Calculated properties

tetragonal Al3ScAs4S16 [I-4, tetragonal]
functional: r²SCAN+D3(BJ)-ATM
directional harmonic mean hole mass ⟨1/mh*⟩⁻¹: 1.602 m₀
highest Γ-point phonon frequency of the simulation cell: 481.1 cm⁻¹

cubic AlTl2NaF6 [Fm-3m, cubic]
functional: HSE06
remark: doubtful
directional harmonic mean hole mass ⟨1/mh*⟩⁻¹: 1.162 m₀

monoclinic MnLiNaI2Br2 [C2, monoclinic]
functional: vdW-DF-C09
directional harmonic mean hole mass ⟨1/mh*⟩⁻¹: 2.365 m₀
max. atomic spin moment ms: 4.459 μ_B

monoclinic ordered MgBr0.5I1.5 [Pm, monoclinic], isolated sheet, 2 monolayers
functional: rVV10
directional harmonic mean hole mass ⟨1/mh*⟩⁻¹: 0.530 m₀

monoclinic PtHf2Se4TeS [Cm, monoclinic]
functional: r²SCAN+D3(BJ)
remark: doubtful
directional harmonic mean hole mass ⟨1/mh*⟩⁻¹: 0.255 m₀

tetragonal GaPt2Ti2Sb [I-42d, tetragonal]
functional: LAK
directional harmonic mean hole mass ⟨1/mh*⟩⁻¹: 0.773 m₀

cubic MoNiSrBaO6 [F-43m, cubic]
functional: LDA
directional harmonic mean hole mass ⟨1/mh*⟩⁻¹: 0.698 m₀
max. atomic spin moment ms: 1.566 μ_B

monoclinic PbTl2I4 [C2/m, monoclinic]
functional: SCAN+rVV10
remark: doubtful
directional harmonic mean hole mass ⟨1/mh*⟩⁻¹: 0.932 m₀